DFT results

According to RPBE//rev-vdW-DF2, CH on N-precovered Ru(0001) (3.9 N/nm²) (1.02 nm² cell) (remark: the same calculation in rev-vdW-DF2 missed its lab check on clean surfaces; the search may have missed a lower arrangement of the layer) has a formation energy referenced to gas-phase CH4 and H2 of 1.37 eV and an adsorption energy difference from the bare surface (positive if weaker) of 0.50 eV.
According to rev-vdW-DF2, NCHO adsorbed on Cu(111) (remark: this method missed its lab check) has an E_f (vs. NH3(g), CH4(g), H2O(g), H2(g)) of 2.44 eV.
According to r2SCAN, F on O's site in amorphous In-Ga oxide (In:Ga = 2:1) (at an O site originally bonded to Ga at 1.83 Å, In at 2.03 Å, In at 2.11 Å, Fermi level at the conduction band minimum, against ½F2 and ½O2) (remark: a learned potential made the glass; not checked against measurements; one site in one model) has an E_f (q = +1) of -1.17 eV.
According to rev-vdW-DF2, Si-terminated HfSi(210) (lattice constants b < c < a) with adsorbed CH3CH (remark: this method missed its lab check) has a formation energy referenced to gas-phase CH4 and H2 of 0.99 eV.
At the r2SCAN level, interstitial H near the interface of amorphous SiO2 on amorphous InGaZnO4 (model 2) (4.0 Å into the amorphous SiO2 from interface 2, bonded to 1 O at charge +1, bonded to 1 Si at charge -1, Fermi level at the VBM of amorphous InGaZnO4, against H2 molecules) (remark: one site in one model; its depth differs with its charge; not checked against measurements) shows an E_f (q = +1) of -2.39 eV.
At the RPBE//rev-vdW-DF2 level, SiFN(CH3)2 on tetragonal WSi2(112) with Si termination (remark: the same calculation in rev-vdW-DF2 missed its lab check) shows an E_f vs. CH4(g), NH3(g), SiH4(g), HF(g) and H2(g) of 0.82 eV.
According to optB88-vdW//rev-vdW-DF2, atomic H adsorbed on Ni/Si-terminated NiSi(111) precovered with 5.2 H per nm² (1.16 nm² cell) (remark: the same calculation in rev-vdW-DF2 missed its lab check on clean surfaces; the layer rearranges into a higher form than its reference, and a lower one may exist; the search may have missed a lower arrangement of the layer) has a formation energy E_f with respect to gaseous H2 of 0.00 eV and an adsorption energy difference from the bare surface (positive if weaker) of 0.61 eV.
At the r2SCAN+rVV10//rev-vdW-DF2 level, Al(CH3CH(CH2)CH3)2 on Al-terminated Al3Ti(110) (remark: the same calculation in rev-vdW-DF2 missed its lab check; some starts fell apart, so it may be short-lived) shows a formation energy relative to Al(s), CH4(g) and H2(g) of 4.66 eV.
According to rev-vdW-DF2, CH3CH2C adsorbed on Co(0001) (remark: this method missed its lab check) has a formation energy referenced to gas-phase CH4 and H2 of 1.85 eV.
At the r2SCAN level, fluorine interstitial defect in a-In-Zn-O, In/Zn = 5/1 (at a site where it rests at charge -1 as a fluoride ion, with F bonded to In at 2.11 Å, In at 2.12 Å, Fermi level at the conduction band minimum, against ½F2) (remark: a learned potential made the glass; not checked against measurements; one site in one model) shows an E_f (q = -1) of -2.94 eV.
At the HSE06 (relaxed in HSE06) level, nitrogen substituting for oxygen in amorphous InGaZnO4 (at an O site originally bonded to Zn at 1.91 Å, In at 2.16 Å, In at 2.16 Å, In at 2.29 Å, Fermi level at the conduction band minimum, against ½N2 and ½O2) (remark: a learned potential made the glass; not checked against measurements, and a related check on crystals missed; one site in one model) shows an E_f (q = +1) of 6.29 eV, an E_f (q = 0) of 4.94 eV and an E_f (q = -1) of 3.91 eV.
At the HSE06 (relaxed in HSE06) level, an interstitial N2 molecule in amorphous In-Ga-Zn oxide (In:Ga:Zn = 1:3:2) (at a site beside a void where it rests at charge 0 as an N2 molecule, with N bonded to no metal, and N bonded to no metal, Fermi level at the conduction band minimum, against N2 gas) (remark: a learned potential made the glass; not checked against measurements; without dispersion; one site in one model) shows an E_f (q = 0) of 1.53 eV.